Q: What does RPBE give for Rh6/Ag(111) (without surface reaction) (remark: the same calculation in r2SCAN+rVV10 missed its lab check; the program warned about an electronic state)?
A: The energy of the heaped or upright form less the flat-lying form is 0.18 eV.

Q: What does DFT (PBEsol) give for Mo2 cluster adsorbed on graphene (without surface reaction) (remark: the same calculation in r2SCAN+rVV10 missed its lab check; the program warned about an electronic state)?
A: The energy of the heaped or upright form less the flat-lying form is 0.12 eV.

Q: What does DFT (PBEsol) give for Cu_5 on single-layer WSe₂ (without surface reaction) (remark: the same calculation in r2SCAN+rVV10 missed its lab check; the flat form isn't level)?
A: The energy of the heaped or upright form less the flat-lying form is 0.00 eV.

Task: estimate the HSE06+D3(BJ)//r²SCAN+rVV10 result for a 6-atom Ag cluster on bare monoclinic HfO2(-111) (unreacted with the surface) (remark: the same calculation in r2SCAN+rVV10 missed its lab check; the flat form isn't level).
Answer: energy of the heaped or upright form less the flat-lying form 0.00 eV